{"compound": "NiCo8", "space_group": "I4/mmm", "method": "DFT-PBEsol", "net magnetic moment [μB per atom]": 1.50}
{"compound": "VWCd2N4", "space_group": "P-6m2", "system": "lattice parameters set to Cd2WMoN4 values", "method": "revTPSS", "net magnetic moment [μB per atom]": 0.09}
{"compound": "ZnCo", "space_group": "Pmmn", "system": "lattice parameters set to PdZn values", "method": "PBEsol+SOC", "net magnetic moment [μB per atom]": 0.74}
{"compound": "B20 CrGe", "space_group": "P213", "system": "at 9 GPa", "method": "optB86b-vdW", "net magnetic moment [μB per atom]": 0.26}